| Crystal | System | Theory | Remark | Bader charge of the kicked Si (before the kick) [e] | Mean Bader charge of the Si bonded to it (before the kick) [e] |
|---|---|---|---|---|---|
| Si(111), with one H on each top Si atom, then modified (H replaced by Cl: 0.9 per nm²) | recoil ejection of SiCl from the surface, kick along the outward normal to the group SiCl as a whole, which has 3 Si-Si bonds to the surface and whose Si lies 2.09 Å below the highest atom, 1.15 nm² cell at 0 K | r²SCAN | Bader's method divides the host's own bonds unreliably | 0.46 | 0.04 |